First-principles data

compound & symmetry & case & functional & remark & result \\
\hline
trigonal SiO2 & P3121 & low-quartz structure, shear plane (11-20), shear direction [0001], all other stresses zero & PBEsol & the indices depend on the axes' setting, which may be turned 180° about c from the usual one; past the peak, where the crystal may have given way & Cauchy shear stress at 10.1% shear strain 3.17 GPa \\
hexagonal TaN & P-6m2 & WC prototype, fully relaxed shear in the (10-11)[-12-10] slip system & RPBE & - & Cauchy shear stress at 1.4% shear strain 2.98 GPa; Cauchy shear stress at 3.5% shear strain 7.49 GPa; Cauchy shear stress at 7% shear strain 14.9 GPa; Cauchy shear stress at 10.5% shear strain 21.1 GPa; Cauchy shear stress at 14% shear strain 25.6 GPa; Cauchy shear stress at 17.5% shear strain 27.1 GPa \\
cubic Au & Fm-3m & under (001)[100] shear, all other stress components relaxed & PBEsol & so low a stress is rough, and there may be a later peak & Cauchy shear stress at 8.8% shear strain 1.25 GPa; Cauchy shear stress at 10.5% shear strain 1.08 GPa \\
LiTaO3 & R3c & LiNbO3-type structure, in shear on (0001) along [2-1-10], other stresses relaxed & RPBE & - & Cauchy shear stress at 1.4% shear strain 0.92 GPa; Cauchy shear stress at 3.5% shear strain 2.26 GPa; Cauchy shear stress at 7% shear strain 4.06 GPa; Cauchy shear stress at 8.8% shear strain 4.62 GPa; Cauchy shear stress at 10.5% shear strain 4.77 GPa; Cauchy shear stress at 11.4% shear strain 4.69 GPa \\
cubic AlRu & Pm-3m & under (112)[-1-11] shear, all other stress components relaxed & RPBE & - & Cauchy shear stress at 1.4% shear strain 1.23 GPa; Cauchy shear stress at 3.5% shear strain 3.05 GPa; Cauchy shear stress at 7% shear strain 5.96 GPa; Cauchy shear stress at 10.5% shear strain 8.65 GPa; Cauchy shear stress at 14% shear strain 11.0 GPa; Cauchy shear stress at 17.5% shear strain 13.0 GPa \\
AlN & P63mc & ordered alloy formed by replacing 1 out of every 6 Al atoms with Sc, hexagonal wurtzite, P31m-symmetric Al5ScN6 cell with no net charge, shear deformation in the (10-10)[-12-10] system, otherwise stress-free & PBEsol & - & Cauchy shear stress at 21% shear strain 12.3 GPa; Cauchy shear stress at 22.8% shear strain 12.1 GPa; Cauchy shear stress at 24.5% shear strain 11.7 GPa \\
cubic TiN & Fm-3m & under (110)[001] shear, all other stress components relaxed & r²SCAN & past the first instability in r2SCAN & Cauchy shear stress at 31.5% shear strain 56.8 GPa; Cauchy shear stress at 35% shear strain 60.9 GPa; Cauchy shear stress at 38.5% shear strain 63.2 GPa; Cauchy shear stress at 42% shear strain 62.2 GPa; Cauchy shear stress at 45.5% shear strain 59.7 GPa \\
hexagonal ZnO & P63mc & B4 structure, fully relaxed (pure) shear in the (10-10)[0001] system & RPBE & - & Cauchy shear stress at 1.4% shear strain 0.52 GPa; Cauchy shear stress at 3.5% shear strain 1.30 GPa; Cauchy shear stress at 7% shear strain 2.60 GPa; Cauchy shear stress at 10.5% shear strain 3.90 GPa; Cauchy shear stress at 14% shear strain 5.20 GPa; Cauchy shear stress at 17.5% shear strain 6.48 GPa \\
Pd & Fm-3m & in shear on (111) along [11-2], other stresses relaxed & PBEsol & - & Cauchy shear stress at 1.4% shear strain 0.49 GPa; Cauchy shear stress at 3.5% shear strain 1.07 GPa; Cauchy shear stress at 7% shear strain 1.65 GPa; Cauchy shear stress at 10.5% shear strain 1.92 GPa; Cauchy shear stress at 14% shear strain 2.15 GPa; Cauchy shear stress at 17.5% shear strain 2.37 GPa \\
C & Fd-3m & in shear on (001) along [110], other stresses relaxed & r²SCAN & - & Cauchy shear stress at 1.4% shear strain 8.26 GPa; Cauchy shear stress at 3.5% shear strain 20.5 GPa; Cauchy shear stress at 7% shear strain 40.4 GPa; Cauchy shear stress at 10.5% shear strain 58.9 GPa; Cauchy shear stress at 14% shear strain 75.2 GPa; Cauchy shear stress at 17.5% shear strain 88.0 GPa \\
cubic TiSrO3 & Pm-3m & Pm-3m perovskite, shear plane (110), shear direction [001], all other stresses zero & RPBE & in r2SCAN the structure is unstable, or nearly so, even before it's strained & Cauchy shear stress at 21% shear strain 21.8 GPa; Cauchy shear stress at 24.5% shear strain 25.0 GPa; Cauchy shear stress at 28% shear strain 27.8 GPa; Cauchy shear stress at 31.5% shear strain 30.1 GPa; Cauchy shear stress at 35% shear strain 31.9 GPa; Cauchy shear stress at 38.5% shear strain 32.9 GPa \\
ZrO2 & P42/nmc & tetragonal structure, in shear on (010) along [100], other stresses relaxed & PBEsol & - & Cauchy shear stress at 1.4% shear strain 2.36 GPa; Cauchy shear stress at 3.5% shear strain 5.86 GPa; Cauchy shear stress at 7% shear strain 11.4 GPa \\